Simulation summary

RPBE//r²SCAN+rVV10 gives the reaction O-Ru(C5H5)* + H2O + H2O → O-Ru(OH)* + CpH + H2O (co-reactant's ligand exchange; following O-H* + RuCp2 → O-Ru(C5H5)* + CpH; the grafted Ru is bonded to one O and one OH of the surface) on α-cristobalite SiO2(101) with 4.9 Q3 silanols (single Si-OH) per nm² (1.63 nm² cell) (remark: not checked against measurements) a coadsorption energy of the two molecules prior to reaction (negative when bound) of -0.67 eV, a reaction energy from separated reactants to separated products of 2.56 eV and an E_rxn at the most stable site found (separated products vs. separated reactants) of 2.13 eV.